Q: What does r2SCAN meta-GGA give for a Ga atom (bonded to 4 O; 3.50 Å from the defect) at interstitial H (charge +1; as a hydroxyl; nearest metals Ga at 2.4 Å, Ga at 2.5 Å, Zn at 2.5 Å, Ga at 2.6 Å and Ga at 3.4 Å) in amorphous Ga-Zn-O with Ga:Zn = 2:1 (remark: not checked against measurements; a learned potential made the glass; includes a lasting rearrangement of the glass; without the cell's charged background, about 0.2 eV higher per unit of positive charge; with the core hole its sign may differ)?
A: The initial-state contribution to the Ga 1s binding energy shift from the average over Ga atoms in the defect-free film is 0.13 eV and the initial-state contribution to the Ga 1s binding energy shift, referenced to the same atom with no defect present is 0.06 eV.

Task: estimate the r2SCAN meta-GGA result for a Ga atom (bonded to 4 O and 1 H; to 4 O without the defect; 2.12 Å from the defect) at interstitial H (charge -1; as H on metal; nearest metals Ga at 1.6 Å, Ga at 2.1 Å, In at 3.1 Å, Ga at 3.3 Å and Ga at 3.4 Å) in amorphous In-Ga-Zn-O (In:Ga:Zn = 1:4:1) (remark: not checked against measurements; a learned potential made the glass; usually not the lowest form at this charge; includes a lasting rearrangement of the glass; without the cell's charged background, about 0.2 eV higher per unit of positive charge; with the core hole its sign may differ).
Answer: initial-state contribution to the Ga 1s binding energy shift from the average over Ga atoms in the defect-free film 0.01 eV and initial-state contribution to the Ga 1s binding energy shift, referenced to the same atom with no defect present -0.23 eV

Q: What does r2SCAN meta-GGA give for a Ga atom (bonded to 4 O; 3.34 Å from the defect) at interstitial H (charge -1; as H on metal; nearest metals Ga at 1.7 Å, Ga at 1.9 Å, Ga at 2.8 Å, Ga at 3.2 Å and Ga at 3.3 Å) in amorphous Ga2O3 (remark: not checked against measurements; a learned potential made the glass; usually not the lowest form at this charge; without the cell's charged background, about 0.2 eV higher per unit of positive charge; with the core hole its sign may differ)?
A: The initial-state contribution to the Ga 1s binding energy shift from the average over Ga atoms in the defect-free film is 0.35 eV and the initial-state contribution to the Ga 1s binding energy shift, referenced to the same atom with no defect present is -0.14 eV.

Task: estimate the r2SCAN meta-GGA result for a Ga atom (bonded to 4 O; 2.72 Å from the defect) at interstitial H (charge +1; as a hydroxyl; nearest metals Ga at 2.7 Å, Ga at 2.7 Å, In at 2.8 Å, In at 2.8 Å and In at 3.0 Å) in amorphous In-Ga-Zn-O (In:Ga:Zn = 4:1:1) (remark: not checked against measurements; a learned potential made the glass; without the cell's charged background, about 0.2 eV higher per unit of positive charge; with the core hole its sign may differ).
Answer: initial-state contribution to the Ga 1s binding energy shift from the average over Ga atoms in the defect-free film 0.23 eV and initial-state contribution to the Ga 1s binding energy shift, referenced to the same atom with no defect present 0.20 eV

Q: What does r2SCAN meta-GGA give for a Ga atom (bonded to 4 O; to 5 O without the defect; 2.44 Å from the defect) at an O vacancy (charge +2; the missing O was bonded to 2 Ga and 1 Zn; nearest metals Zn at 2.2 Å, Ga at 2.4 Å, Ga at 2.9 Å, Zn at 3.3 Å and Ga at 3.3 Å) in amorphous Ga-Zn oxide (Ga:Zn = 5:1) (remark: not checked against measurements; a learned potential made the glass; includes a lasting rearrangement of the glass; without the cell's charged background, about 0.2 eV higher per unit of positive charge; with the core hole its sign may differ)?
A: The initial-state contribution to the Ga 1s binding energy shift from the average over Ga atoms in the defect-free film is 0.00 eV and the initial-state contribution to the Ga 1s binding energy shift, referenced to the same atom with no defect present is -0.01 eV.

Q: What does r2SCAN meta-GGA give for a Ga atom (bonded to 4 O; 3.40 Å from the defect) at interstitial H (charge -1; as H on metal; nearest metals Ga at 1.7 Å, In at 2.1 Å, Ga at 2.5 Å, Ga at 3.1 Å and Ga at 3.4 Å) in amorphous In-Ga-O with In:Ga = 1:2 (remark: not checked against measurements; a learned potential made the glass; usually not the lowest form at this charge; without the cell's charged background, about 0.2 eV higher per unit of positive charge; with the core hole its sign may differ)?
A: The initial-state contribution to the Ga 1s binding energy shift from the average over Ga atoms in the defect-free film is -0.12 eV and the initial-state contribution to the Ga 1s binding energy shift, referenced to the same atom with no defect present is -0.22 eV.

Q: What does r2SCAN meta-GGA give for a Ga atom (with a share of the trapped electrons; neighbours O at 1.99, 2.05, 2.06 and 2.18 Å; nearest metal Ga at 2.64 Å; 1.58 Å from the defect) at an O vacancy with one H 2.1 Å away (charge -1; as H on metal; the missing O was bonded to 2 Ga and 1 Zn; the metals nearest to the vacant site are Ga at 1.6 Å, Zn at 1.9 Å, Ga at 1.9 Å, Ga at 2.7 Å and Zn at 3.4 Å) in amorphous In-Ga-Zn-O (In:Ga:Zn = 2:1:1) (remark: not checked against measurements; a learned potential made the glass; it may ionize in a larger cell; metals trap two of the electrons, and in HSE06 such forms are almost never as stable as charge +1; without the cell's charged background, about 0.2 eV higher per unit of positive charge; with the core hole its sign may differ)?
A: The initial-state contribution to the Ga 1s binding energy shift from the average over Ga atoms in the defect-free film is 0.36 eV and the initial-state contribution to the Ga 1s binding energy shift, referenced to the same atom with no defect present is 0.10 eV.

Task: estimate the r2SCAN meta-GGA result for a Ga atom (bonded to 4 O; 3.76 Å from the defect) at an O vacancy holding two H (charge +2; as one H on metal and a hydroxyl; the missing O was bonded to 3 Ga; nearest metals Ga at 1.9 Å, Ga at 1.9 Å, Ga at 3.1 Å, Ga at 3.8 Å and Ga at 3.9 Å) in amorphous In-Ga-O with In:Ga = 1:5 (remark: not checked against measurements; a learned potential made the glass; without the cell's charged background, about 0.2 eV higher per unit of positive charge; with the core hole its sign may differ).
Answer: initial-state contribution to the Ga 1s binding energy shift from the average over Ga atoms in the defect-free film 0.60 eV and initial-state contribution to the Ga 1s binding energy shift, referenced to the same atom with no defect present 0.04 eV

Task: estimate the r2SCAN meta-GGA result for a Ga atom (bonded to 4 O; 2.71 Å from the defect) at an O vacancy holding two H (charge +2; as one H on metal and a hydroxyl; the missing O was bonded to 2 In and 2 Zn; nearest metals Zn at 1.9 Å, In at 2.2 Å, In at 2.5 Å, Zn at 2.6 Å and Ga at 3.3 Å) in amorphous In-Ga-Zn-O (In:Ga:Zn = 1:1:2) (remark: not checked against measurements; a learned potential made the glass; without the cell's charged background, about 0.2 eV higher per unit of positive charge; with the core hole its sign may differ).
Answer: initial-state contribution to the Ga 1s binding energy shift from the average over Ga atoms in the defect-free film -0.09 eV and initial-state contribution to the Ga 1s binding energy shift, referenced to the same atom with no defect present 0.10 eV

Q: What does r2SCAN meta-GGA give for a Ga atom (neighbours O at 1.86, 1.87, 1.99 and 2.04 Å; H at 1.67 Å; nearest metal Zn at 2.85 Å; 1.67 Å from the defect) at interstitial H (charge -1; as H on metal; nearest metals Ga at 1.7 Å, Zn at 1.7 Å, Ga at 2.4 Å, In at 2.9 Å and In at 2.9 Å) in amorphous In-Ga-Zn oxide (In:Ga:Zn = 3:2:1) (remark: not checked against measurements; a learned potential made the glass; usually not the lowest form at this charge; without the cell's charged background, about 0.2 eV higher per unit of positive charge; with the core hole its sign may differ)?
A: The initial-state contribution to the Ga 1s binding energy shift from the average over Ga atoms in the defect-free film is -0.14 eV and the initial-state contribution to the Ga 1s binding energy shift, referenced to the same atom with no defect present is -0.01 eV.

Q: What does r2SCAN meta-GGA give for a Ga atom (bonded to 4 O; 2.70 Å from the defect) at interstitial H (charge -1; as H on metal; nearest metals In at 1.8 Å, In at 2.2 Å, Ga at 2.7 Å, Zn at 2.8 Å and Ga at 2.9 Å) in amorphous In-Ga-Zn-O (In:Ga:Zn = 2:1:2) (remark: not checked against measurements; a learned potential made the glass; usually not the lowest form at this charge; without the cell's charged background, about 0.2 eV higher per unit of positive charge; with the core hole its sign may differ)?
A: The initial-state contribution to the Ga 1s binding energy shift from the average over Ga atoms in the defect-free film is -0.12 eV and the initial-state contribution to the Ga 1s binding energy shift, referenced to the same atom with no defect present is -0.18 eV.

Task: estimate the r2SCAN meta-GGA result for a Ga atom (neighbours O at 1.83, 1.84, 1.85, 1.99 and 2.08 Å; nearest metal Ga at 2.86 Å) in amorphous In-Ga-Zn-O (In:Ga:Zn = 1:2:1) (quenched sample no. 6, free of defects) (remark: not checked against measurements; a learned potential made the glass).
Answer: initial-state contribution to the Ga 1s binding energy shift from the average over Ga atoms in the defect-free film -0.34 eV